With HSE06 on r²SCAN geometries, we obtain for the extrinsic stacking fault on (111) in BN (F-43m) (repeated every 52 Å) (remark: a shift away from the gap comes only from the repetition) a theoretical BGN of -0.002 eV, a ΔE_VBM (E_VBM minus that of the perfect crystal) of 0.032 eV and a conduction band minimum relative to that of the pristine bulk of 0.035 eV.
Calculations on the inversion domain boundary of the type IDB* on (11-20) in InN (P63mc) (repeated every 30 Å) with TASK on r²SCAN geometries (remark: not checked against measurements; a shift away from the gap comes only from the repetition) yield a theoretical BGN of -0.013 eV, a ΔE_VBM (E_VBM minus that of the perfect crystal) of 0.009 eV and a conduction band minimum relative to that of the pristine bulk of 0.022 eV.
With HSE06 on r²SCAN geometries, we obtain for the CTB on (111) in ZnSe (F-43m) (rotation-type twin, normal tensile strain ε_⊥ = 3%, enthalpy at the fixed stress of that strain, twin-to-twin separation 34 Å) (remark: not checked against measurements; a shift away from the gap comes only from the repetition) a theoretical BGN of -0.002 eV, a ΔE_VBM (E_VBM minus that of the perfect crystal) of 0.003 eV and a conduction band minimum relative to that of the pristine bulk of 0.005 eV.
Calculations on the inversion domain boundary of the type IDB* on (10-10) in GaN (P63mc) (under 2% tensile biaxial strain in the plane, repeated every 30 Å) with TASK on r²SCAN geometries (remark: not checked against measurements; a shift away from the gap comes only from the repetition) yield a theoretical BGN of -0.026 eV, a ΔE_VBM (E_VBM minus that of the perfect crystal) of -0.004 eV and a conduction band minimum relative to that of the pristine bulk of 0.022 eV.
Calculations on the (0001) intrinsic stacking fault with ...ABABCACA... stacking in BeO (P6_3mc) (spacing between periodic images d = 48 Å) with r²SCAN (remark: not checked against measurements) yield a theoretical BGN of 0.061 eV, a ΔE_VBM (E_VBM minus that of the perfect crystal) of 0.024 eV and a conduction band minimum relative to that of the pristine bulk of -0.038 eV.
With r²SCAN, we obtain for the prismatic SF lying in the (11-20) plane of GaAs (P6_3mc) (displacement vector 1/2[1-101], one fault every 30 Å) (remark: not checked against measurements; a shift away from the gap comes only from the repetition) a theoretical BGN of 0.031 eV, a ΔE_VBM (E_VBM minus that of the perfect crystal) of 0.033 eV and a conduction band minimum relative to that of the pristine bulk of 0.002 eV.
With r²SCAN, we obtain for the twin lamella three spacings thick on (111) in BAs (F-43m) (both faces together, repeated every 50 Å) (remark: not checked against measurements; a shift away from the gap comes only from the repetition) a theoretical BGN of -0.006 eV, a ΔE_VBM (E_VBM minus that of the perfect crystal) of 0.034 eV and a conduction band minimum relative to that of the pristine bulk of 0.041 eV.
Calculations on the I3 (T2) fault on the (0001) plane of Ge (P6_3/mmc) (spacing between periodic images d = 53 Å) with HSE06 on r²SCAN geometries (remark: a shift away from the gap comes only from the repetition) yield a theoretical BGN of -0.028 eV, a ΔE_VBM (E_VBM minus that of the perfect crystal) of -0.019 eV and a conduction band minimum relative to that of the pristine bulk of 0.010 eV.
Calculations on the double-layer Shockley stacking fault (6,2) on the (0001) basal plane of SiC (P6_3mc) (4H polytype, Zhdanov notation read towards the Si face, 3% compressive strain normal to the plane, including the work against that constant stress, fault repeat distance 49 Å) with HSE06 on r²SCAN geometries (remark: not checked against measurements) yield a theoretical BGN of 0.749 eV, a ΔE_VBM (E_VBM minus that of the perfect crystal) of 0.018 eV, a conduction band minimum relative to that of the pristine bulk of -0.731 eV and a theoretical band gap of the perfect crystal of 3.009 eV.
With TASK on r²SCAN geometries, we obtain for the inversion domain boundary of the type IDB* on (10-10) in InAs (P63mc) (repeated every 30 Å) (remark: not checked against measurements; a shift away from the gap comes only from the repetition) a theoretical BGN of -0.029 eV, a ΔE_VBM (E_VBM minus that of the perfect crystal) of -0.004 eV and a conduction band minimum relative to that of the pristine bulk of 0.025 eV.
Calculations on the CTB on (111) in GaP (F-43m) (rotational twin, under 2% in-plane biaxial compression, one boundary per 35 Å) with HSE06 on r²SCAN geometries (remark: not checked against measurements; a shift away from the gap comes only from the repetition) yield a theoretical BGN of -0.027 eV, a ΔE_VBM (E_VBM minus that of the perfect crystal) of 0.013 eV and a conduction band minimum relative to that of the pristine bulk of 0.040 eV.
With r²SCAN, we obtain for the intrinsic-type stacking fault on the (111) plane of InP (F-43m) (ε_⊥ = −3% (tension positive), energies as enthalpies at the resulting constant normal stress, period 46 Å) (remark: not checked against measurements; a shift away from the gap comes only from the repetition) a theoretical BGN of -0.025 eV, a ΔE_VBM (E_VBM minus that of the perfect crystal) of -0.009 eV and a conduction band minimum relative to that of the pristine bulk of 0.016 eV.
With HSE06 on r²SCAN geometries, we obtain for the I2 stacking fault on (0001) in CdS (P63mc) (under 3% compressive strain along the plane's normal, counting the work against that constant stress, repeated every 53 Å) (remark: not checked against measurements) a theoretical BGN of 0.035 eV, a ΔE_VBM (E_VBM minus that of the perfect crystal) of 0.012 eV, a conduction band minimum relative to that of the pristine bulk of -0.023 eV and a theoretical band gap of the perfect crystal of 2.278 eV.
Calculations on the intrinsic stacking fault on (111) in ZnS (F-43m) (under 3% compressive strain along the plane's normal, counting the work against that constant stress, repeated every 51 Å) with HSE06 on r²SCAN geometries (remark: not checked against measurements; a shift away from the gap comes only from the repetition) yield a theoretical BGN of -0.019 eV, a ΔE_VBM (E_VBM minus that of the perfect crystal) of -0.008 eV and a conduction band minimum relative to that of the pristine bulk of 0.011 eV.
Calculations on the extrinsic SF on (111) in InSb (F-43m) (spacing between periodic images d = 49 Å) with TASK on r²SCAN geometries (remark: not checked against measurements; a shift away from the gap comes only from the repetition) yield a theoretical BGN of -0.002 eV, a ΔE_VBM (E_VBM minus that of the perfect crystal) of 0.009 eV and a conduction band minimum relative to that of the pristine bulk of 0.011 eV.
Calculations on the coherent twin boundary on (111) in AlAs (F-43m) (a rotation twin, under 2% tensile biaxial strain in the plane, repeated every 36 Å) with r²SCAN (remark: not checked against measurements; a shift away from the gap comes only from the repetition) yield a theoretical BGN of -0.043 eV, a ΔE_VBM (E_VBM minus that of the perfect crystal) of -0.001 eV and a conduction band minimum relative to that of the pristine bulk of 0.041 eV.